First-principles data

At the a mean-field microkinetic model on rev-vdW-DF2 (worse than guessing on published processes) level, Ru(0001) surface under thermal ALD of Ru with RuF5, HI and H2 supplied in turn (doses: 10 Pa for 2 s then 100 Pa for 10 s then 100 Pa for 10 s, with 5 s purges) (remark: this model missed its lab check; by-products leave only because the model's crowding weakens their binding; the window has gaps; near this end, the outcome rests on a by-product's vapour pressure, which is very unsure) shows a T_low of the atomic layer deposition window, scanned from 50 to 400 °C of 100 °C.